Simulation summary

r2SCAN meta-GGA run on Co diffusion along the Rh(111)/β-Si3N4(0001) coincidence interface, coincidence-site match of 25:3 surface cells, θ = 30°, Si3N4 strain 2%, 2% (remark: this method missed its lab check; an idealized interface) finished: migration energy of the Co–vacancy pair on Rh sites along [-101] = 1.80 eV, migration energy of the Co–vacancy pair on Rh sites along [1-21] = 1.80 eV, Em^[-101] (Co interstitial/interstitialcy) = 1.83 eV, Em^[1-21] (Co interstitial/interstitialcy) = 1.83 eV